Simulation summary

crystal  system  method  remark  result
hydrolytic Si–Cl bond cleavage by aqueous acid (H3O⁺) in the SiH2(SiH3)–Cl cluster model of halogen-etched Si  3 further explicit waters, etchant at 1 mol/L, associative path  ωB97M-V/SMD//B3LYP-D4  this method missed its lab check; probably too high, as the hydronium must stay beside the bond  Gibbs energy barrier at 25 °C (largest rise from the reactants or any minimum reached first) 66.4 kJ/mol; log10 of the Eyring rate per bond in s⁻¹ (25 °C, 1 mol/L of etchant) 1.2; log10 of the second-order Eyring rate constant per bond in L mol⁻¹ s⁻¹ (25 °C, dilute limit) 1.2
hydrolysis of the Ge-H bond of GeH(SiH3)2-H (SiGe cluster model) in water  3 further explicit waters, in pure water, direct path with no adduct  ωB97M-V/SMD//B3LYP-D4  this method missed its lab check; the change with temperature is unreliable; ωB97M-V's barriers for Ge and SiGe are far above those from measured etch rates  Gibbs energy barrier at 80 °C (largest rise from the reactants or any minimum reached first) 197.5 kJ/mol; log10 of the Eyring rate per bond in s⁻¹ (80 °C, in pure water) -16.3; Gibbs energy barrier at 160 °C (largest rise from the reactants or any minimum reached first) 211.2 kJ/mol; log10 of the Eyring rate per bond in s⁻¹ (160 °C, in pure water) -12.5